Q: What does DFT-LDA give for rhombohedral molybdenum disulfide (pressurized to 2 GPa)?
A: The softest optical mode frequency at q = 0 (negative if unstable) is 295.9 cm⁻¹.

Q: What does r2SCAN meta-GGA give for orthorhombic Cu2ZnSnS2Se2 (No. 42)?
A: The softest optical mode frequency at q = 0 (negative if unstable) is 63.53 cm⁻¹, the average lattice thermal conductivity at 300 K is 7.431 W m⁻¹ K⁻¹ and the isotopically pure lattice thermal conductivity κ_pure at 300 K, averaged over x, y and z is 7.535 W m⁻¹ K⁻¹.

Task: estimate the DFT (PBEsol) result for RbIrS2 (R3m).
Answer: softest optical mode frequency at q = 0 (negative if unstable) 78.63 cm⁻¹, mean clamped-ion dielectric constant 9.037, average lattice thermal conductivity at 300 K 15.44 W m⁻¹ K⁻¹, lattice thermal conductivity κ⊥ (normal to c) at 300 K 21.32 W m⁻¹ K⁻¹, lattice contribution to the c-axis thermal conductivity at 300 K 3.680 W m⁻¹ K⁻¹ and isotopically pure lattice thermal conductivity κ_pure at 300 K, averaged over x, y and z 16.07 W m⁻¹ K⁻¹

Task: estimate the DFT (PBEsol) result for tetragonal RhCu2Al (No. 123).
Answer: softest optical mode frequency at q = 0 (negative if unstable) 166.2 cm⁻¹, phonon-limited in-plane resistivity ρab at 300 K 7.627 uOhm cm, phonon resistivity ρph parallel to c at T = 300 K 20.68 uOhm cm, electron-phonon coupling parameter 0.254 and electron mean free path at 300 K 15.90 nm

Task: estimate the DFT (PBEsol) result for rhombohedral InB3As4 (No. 160) (pressurized to 10 GPa).
Answer: softest optical mode frequency at q = 0 (negative if unstable) 28.59 cm⁻¹

Q: What does DFT (PBEsol) give for hexagonal ZrPtAl (No. 194)?
A: The softest optical mode frequency at q = 0 (negative if unstable) is 57.99 cm⁻¹.

Q: What does DFT (PBEsol) give for CaAgIn2 (R3m)?
A: The softest optical mode frequency at q = 0 (negative if unstable) is 62.03 cm⁻¹.

Q: What does DFT (PBEsol) give for tetragonal Zr4Ta4CuAu3 (No. 107)?
A: The softest optical mode frequency at q = 0 (negative if unstable) is 56.79 cm⁻¹.